DFT results

| formula | case | method | remark | net Bader charge of the zirconium atom in the ground state [e] | Zr Bader charge (core-hole state, incl. hole charge) [e] |
|---|---|---|---|---|---|
| monoclinic ZrO<sub>2</sub>(-111) hydroxylated to 4.5 bridged OH groups/nm² | surface Zr atom (bonded to 7 O; 1.6 Å below the adsorbate-free surface's top heavy atom) beside reacted H2O2 (split into HO2 (on Zr) and H (on O)), adsorbed at a surface density of 0.75 × 10¹⁴ per cm² | r2SCAN on r2SCAN+rVV10 geometries | other products may be lower | 2.65 | 2.71 |